[MACE-MPA-0 (machine-learned potential)] TiNb6Ga (space group Amm2): formation energy = -0.11 eV per atom
[HSE06] ilmenite-type calcium stannate, ε_biax = -1.5% in the (0001) plane: calculated smallest direct gap = 5.302 eV, hole mass (harmonic mean over directions) = 2.120 m_e, energy relative to the unstrained cell = 6.319 meV/atom, mean in-plane stress, positive in tension = -4.870 GPa
[LDA] MgAu2SiSe4 (space group I-42m): volume = 24.4 Å³ per atom
[r2SCAN] ordered Mg0.25Hg0.75S0.25Te0.75 (space group Pmm2): median energy of the optical transitions = 3.161 eV
[HSE06] IGZO (space group R3m), shear strain of +1.5% between the [11-20] and [1-100] directions: mean distance to the nearest neighbour = 1.985 Å, shortest distance from Zn to its first shell of neighbours = 1.984 Å, longest distance from Zn to its first shell of neighbours = 2.000 Å
[mBEEF] silver aluminum selenide (space group Cm) (remark: doubtful: it includes the strain energy of another functional's geometry): energy relative to the I-42d order = 184.8 meV/atom
[mTASK] ZnNbVO6 (space group Cm), uniaxially strained by +2% along [100]: calculated band gap = 3.21 eV
[PBEsol] CaYPTe (space group R3m), in the unit cell of CaLaPTe: shear modulus (Hill average) = 31.41 GPa, Young's modulus (Hill average) = 74.71 GPa, elastic constant C11 = 83.94 GPa, elastic constant C12 = 17.71 GPa, elastic constant C13 = 20.66 GPa
[r2SCAN] IrBiTe (space group Pmn21): density = 11.88 g/cm³, mean distance to the nearest neighbour = 2.674 Å, lattice constant a = 4.133 Å, lattice constant b = 5.454 Å, lattice constant c = 6.556 Å, mean distance from the Bi site to its 4 nearest neighbours = 2.796 Å; vs experiment: IrBiTe (pyrite type, Pa-3): density = 12.79 g/cm³ (298 K, X-ray density)
[r2SCAN] Hf7AlC2N2 (space group Pmm2), under biaxial strain of +3% in the (001) plane, other dimensions fixed: mean distance to the nearest neighbour = 2.217 Å, shortest distance from Al to its first shell of neighbours = 2.030 Å, longest distance from Al to its first shell of neighbours = 2.096 Å
[vdW-DF3-opt1] Sr2YScAu4Zn4 (space group C2/m) (remark: doubtful: it includes the strain energy of another functional's geometry): formation energy = -0.64 eV per atom
[PBEsol] Fe2AuPdNi4 (space group P4/mmm): density = 11.16 g/cm³, mean distance to the nearest neighbour = 2.555 Å, lattice constant a = 3.680 Å, lattice constant c = 7.138 Å, mean distance from the Au site to its 12 nearest neighbours = 2.588 Å
[MACE-MPA-0 (machine-learned potential)] Cu10AlPt (space group P-62m): elastic constant C44 = 37.95 GPa, Poisson's ratio (Hill average) = 0.351, longitudinal speed of sound in a polycrystal = 4.563 km/s, transverse speed of sound in a polycrystal = 2.188 km/s, elastic Debye temperature = 315.6 K
[HSE06] Pt2ZrS3Te3 (space group P3m1), in the unit cell of Hf2ZrS3Te3: calculated band gap = 0.00 eV
[r2SCAN] LiAgPb2Te2F2 (space group P-4m2): volume = 22.4 Å³ per atom
[r2SCAN] Co4NiSi5 (space group P4/m) (remark: doubtful: it includes the strain energy of another functional's geometry): formation energy = -0.30 eV per atom